Simulation summary

crystal  space group  case  functional  remark  result  lab value
Be2Sn2As3P  C2  interstitial H  r2SCAN with HSE06 band edges  -  ZPL of the conduction-band-to-defect transition (initial charge state 0) 0.77 eV; relaxation energy for electron capture in charge state 0 0.29 eV; avg. phonon energy (e⁻ capture at q = 0) 88 meV; classical barrier for nonradiative electron capture in the 0 charge state 0.20 eV; emission peak energy for radiative electron capture in charge state 0 0.48 eV; PL FWHM (300 K, electron capture, initial charge 0) 0.39 eV  -
YSeF  P21/m  Cl on Se's site, site 2e at 0.16 0.25 0.99, in the growth that favours it most  r2SCAN with HSE06 band edges  further charges may be stable  formation energy with the Fermi level at midgap -0.33 eV  -
SrGa2O4  P21/c  La on Sr's site, site 4e at 0.46 0.74 0.15, in the growth that favours it most  r2SCAN with HSE06 band edges  -  formation energy with the Fermi level at midgap -0.94 eV  -
In4 Se3(100) slab  Pnnm  outermost layer InSe₂, subsurface InSe  r2SCAN+rVV10  -  surface energy γ 0.55 J/m2  -
BaY2Si2O7F2  P-1  La on Ba's site  HSE06  -  charge-state transition level (+/0) referenced to the VBM 5.65 eV; charge-state transition level (+/0) under the CBM 1.28 eV; charge-state transition level (0/−) referenced to the VBM 6.11 eV; charge-state transition level (0/−) under the CBM 0.82 eV; charge-state transition level (−/2−) referenced to the VBM 6.41 eV; charge-state transition level (−/2−) under the CBM 0.52 eV  -
Ga4GeSb2Te  I-42m  (101) surface, ending in half a plane of Te over Ga, from the bulk band edges  r2SCAN+rVV10  -  conduction band minimum below the vacuum level 4.32 eV  -
B1 F1 N2 Sr2  Pnma  C substitutional on N, Wyckoff position 4c at (0.15, 0.25, 0.93)  r2SCAN with HSE06 band edges  -  charge-state transition level (+/0) referenced to the VBM 0.60 eV; charge-state transition level (+/0) under the CBM 3.14 eV; charge-state transition level (0/−) referenced to the VBM 1.66 eV; charge-state transition level (0/−) under the CBM 2.08 eV  -
wurtzite ZnO  P63mc  Ag on Zn's site next to interstitial H  PBE0  -  charge-state transition level (+/0) referenced to the VBM 0.94 eV  -
M-type LuTaO₄(010) slab  C2/c  outermost layer 2 O, subsurface Lu, from the bulk band edges  r2SCAN  -  ionisation energy 8.01 eV  -
wurtzite-stannite Cu₂ZnSnS₄  -  -  r2SCAN  -  calculated spin-orbit-corrected direct band-gap energy 0.39 eV  -
CrB-type VB  -  dilute limit of Mo doping  r2SCAN  it replaces V  ΔH_soln (at solute saturation) 0.00 eV; relaxation volume ΔV_rel 2.9 Å³ per solute atom  -
Ga1 N3 Sr3  P6₃/m  neutral vacancy on the N sublattice, N-rich  r2SCAN  -  unrelaxed E_form 1.74 eV  -
barium tetragermanate-type BaSi₄O₉  P321  vacancy on the O sublattice, 6g (0.11, 0.79, 0.33)  r2SCAN with HSE06 band edges  -  unpaired-electron count n_unp at a net charge of +2 0.00; unpaired-electron count n_unp at a net charge of 0 0.00; unpaired-electron count n_unp at a net charge of -1 1; unpaired-electron count n_unp at a net charge of -2 0.00  -
α-SnSe  Pnma  Sn on Se's site  r2SCAN+rVV10 with HSE06 band edges  -  emission bandwidth at 300 K for hole capture by a center of charge -1 0.21 eV  -
α-Al₂O₃  R3̄c  C–C complex (C_{Al}–C_{Al})  HSE06  the host may rearrange around C_Al–C_Al(0); C_Al–C_Al(0) may not be converged  charge-state transition level (2+/0) referenced to the VBM 2.81 eV; charge-state transition level (2+/0) under the CBM 5.30 eV; charge-state transition level (0/2−) referenced to the VBM 5.39 eV; charge-state transition level (0/2−) under the CBM 2.72 eV  -
B1 La1 N1 Ni1  P4/nmm  -  r2SCAN  -  calculated band gap Eg 0.00 eV  band gap = 0 eV (a metal, no gap)